Calculated properties

1. substitutional Mg on the Sn site in freestanding 1T-SnS₂ monolayer: dielectric-dependent range-separated hybrid r2SCAN (remark: the defect holds the carrier little better than the perfect sheet does; the same atoms are lower as another defect; such values missed their lab check) E(+2/+1) - E_VBM 0.53 eV, E_CBM - E(+2/+1) 3.05 eV, (+2/+1) charge transition level relative to the vacuum level -7.49 eV
2. low-density a-InGaZnO₄ model with ρ = 4.75 g·cm⁻³, O atom (neighbours Ga at 1.89 Å (which has 4 O), In at 2.10 Å (4 O), In at 2.14 Å (3 O); 2.63 Å from the defect) at an O vacancy holding one H (charge 0; as H on metal; the missing O was bonded to 2 In and 1 Ga; nearest metals Ga at 1.6 Å, In at 2.3 Å, In at 3.2 Å, Ga at 3.3 Å and In at 3.6 Å): r2SCAN (remark: a learned potential made the glass; this form is never the stable one in HSE06) integrated s spin density within the atom's PAW sphere 0.012 electrons, p component of the local spin magnetization in the PAW sphere 0.058 electrons
3. hydroxylated monoclinic HfO2(001), with 7.6 bridging OH per nm², Hf atom (in C9H24HfN3; bonded to 3 N, and to 3 O of the surface) of the adsorbed product of the step O-H* + Hf(NEtMe)4 → O-Hf(NEtMe)3* + HNEtMe, coverage 0.95 per nm²: r2SCAN ΔSCF on r2SCAN+rVV10 geometries (remark: its lab check passed, but had no case like this; its calibration, in a metal, may not carry over; the product may have lower forms; less sure for a transition metal in a compound) E_B(Hf 4f7/2) (adsorbate-free surface E_vac = 0, calibrated to one experimental line) 20.64 eV
4. F-covered cubic TaN(100) at a coverage of 20.8 F atoms/nm², starting from the clean surface, simulation cell with a 0.77 nm² cross-section parallel to the surface: r2SCAN+rVV10 (remark: a rebuilt layer, which a real surface needn't reach; r2SCAN+rVV10's magnetism here may be an artefact; the slab may be too thin; the starting surface has a lower form) mean net atomic charge (Bader) before modification, surface Ta that gains 1 added F neighbors 1.94 e, Q_Bader (mean, after modification) of surface Ta bonded to 1 added F 2.19 e, mean Ta–N back-bond length before modification, for back bonds that stay intact, surface Ta bonded to 1 of the added F 2.191 Å, d_bb(Ta–N), mean over intact back bonds, after modification, surface Ta bonded to 1 added F 2.193 Å
5. Mo2RuB2 (Pnnm), r2SCAN structure, axes c < a < b: r2SCAN a-axis ρ₀λ figure of merit in the constant-mean-free-path approximation 20.8 ×10⁻¹⁶ Ω m², ρ₀λ product along b (constant mean free path approximation) 11.6 ×10⁻¹⁶ Ω m², product of bulk resistivity and electron mean free path for current along c, with constant mean free path 8.95 ×10⁻¹⁶ Ω m², ρλ (constant λ, from direction-averaged σ) 12.2 ×10⁻¹⁶ Ω m²
6. an isolated pair of neutral Na and Ca atoms, lowest electronic state found, relative to the separate atoms: scalar-relativistic CCSD(T) (remark: not checked against measurements) pair potential V(r) at r = 2.6 Å 0.773 eV, pair potential V(r) at r = 2.8 Å 0.368 eV, pair potential V(r) at r = 3 Å 0.109 eV, pair potential V(r) at r = 3.25 Å -0.067 eV
7. InAs (F-43m) with Si on 3.12% of the In sites (5.6×10²⁰ cm⁻³), periodic array of neutral dopants, at the undoped r2SCAN+rVV10 lattice, no spin-orbit coupling: HSE06 on r2SCAN geometries (remark: this method missed its lab check; the Fermi level is uncertain; the sampled k-points may miss some valleys) E_F − E_VBM 1.668 eV, blue shift of the absorption edge 1.395 eV
8. sapphire (Al₂O₃), substitutional Rh on the Al site (RhAl), net magnetization 0 μB (q = 0), 1 μB (q = -1): DD-r2SCAN (remark: such values missed their lab check) vertical emission energy for radiative capture of an electron by the defect in charge state 0 2.30 eV, vertical photoionisation energy for electron release from charge state -1 5.64 eV, vertical emission energy for radiative capture of a hole by the defect in charge state -1 4.50 eV, E_opt (vertical), hole photoionization to the valence band from charge 0 7.85 eV
9. H/Si(111) at a coverage of one H on every top-layer Si atom, etch step (*Si)3Si(OH) + HF(g) → (*Si)2SiF(OH) + *SiH (HF breaking the Si-Si back bond), computational cell spanning 1.15 nm² in the surface plane: transition-state theory on HSE06-D3(BJ)//r2SCAN+rVV10 with a ωB97M-V cluster correction (remark: r2SCAN+rVV10 missed its lab check on barriers) log10 of the elementary-step rate per free surface site in s⁻¹ from the gas at p = 1 Torr and T = 25 °C -24.2, log10 of the elementary-step rate per free surface site in s⁻¹ from the gas at p = 1 Torr and T = 250 °C -12.7, log10 of the elementary-step rate per free surface site in s⁻¹ from the gas at p = 1 Torr and T = 600 °C -6.4, log base 10 of the per-second reaction rate constant of the adsorbed species at 25 °C -21.3, log base 10 of the per-second reaction rate constant of the adsorbed species at 250 °C -7.2, log base 10 of the per-second reaction rate constant of the adsorbed species at 600 °C 0.3
10. an extra Mg atom in fluorosilicate glass (SiOF) with 7% F, mean over cells' lowest sites: r2SCAN (remark: not checked against measurements; the glass is a bond-switching model) E(+2/0) - E_VBM 3.71 eV
11. a-SiO₂ with CH₃ bonded to surface Si at 4.1 groups/nm², O atom (in C7H6O; bonded to C, and to Si of the surface) of reacted benzaldehyde (turned into C8H9O (with CH3 from the slab, on Si)), θ = 0.69 nm⁻²: r2SCAN ΔSCF on r2SCAN+rVV10 geometries (remark: its lab check passed, but had no case like this; one small patch, and a learned potential made the glass; other products may be lower) E_B(O 1s) (adsorbate-free surface E_vac = 0, calibrated to one experimental line) 536.82 eV, O 1s BE shift from the substrate signal -0.52 eV, O 1s BE shift from the substrate line (initial-state part only) -0.35 eV, final-state (screening) contribution to the O 1s binding energy shift from the substrate line -0.17 eV
12. one additional O atom incorporated in an amorphous TiSi matrix, averaged over structural models, excluding tunneling: r2SCAN + harmonic transition-state theory (remark: not checked against measurements; a site's energy may be too low, if the glass itself settled; a most stable site has a host atom moved to another place, and a lower one may have been missed; for H in metallic glasses such barriers are mostly above the measured ones; a learned potential made the glass; may be off by several orders of magnitude) log₁₀ D (D in m²/s) at 25 °C -40.9, log₁₀ D (D in m²/s) at 100 °C -34.0, log₁₀ D (D in m²/s) at 400 °C -21.8
13. gas-phase reaction SbMe3 + H2O → SbMe2(OH) + CH4: r2SCAN-D4//PBE0-D3(BJ) (remark: not checked against measurements; the barrier from the reactants' complex may be much higher) apparent enthalpy barrier of the single step at 298 K, relative to infinitely separated reactants 155.3 kJ/mol
14. H transfer from adsorbed CH₃CH₂OH to adsorbed acac, giving Hacac* + CH₃CH₂O*, on Rh(111), Hacac: acetylacetone (enol), acac: acetylacetonate: harmonic transition-state theory on r2SCAN+rVV10//rev-vdW-DF2 (remark: the same calculation in rev-vdW-DF2 missed its lab check on barriers; a lower minimum lies just before the saddle; the slab's lower magnetic state isn't used) log10 of the forward rate constant in s⁻¹ at 200 °C, per site at unit coverages 11.4, log10 of the forward rate constant in s⁻¹ at 300 °C, per site at unit coverages 11.4, log10 of the forward rate constant in s⁻¹ at 400 °C, per site at unit coverages 11.5
15. TiHNCl* dissociation to TiNCl* + H* on the TiN(100) surface exposing both N and Ti: rev-vdW-DF2 d_TS(Ti-H), breaking bond 2.19 Å, absolute value of the transition-state imaginary frequency, frozen slab 1225 cm^-1, net Bader charge of the adsorbate at the transition state -0.50 e, zero-point energy contribution to the forward activation barrier -0.05 eV
16. o-ZrO₂ (Pca2₁, polar), (101)-oriented film, +1% biaxial strain: r2SCAN+rVV10 mass density ρ 5.969 g/cm^3, effective polar-mode frequency 297 cm^-1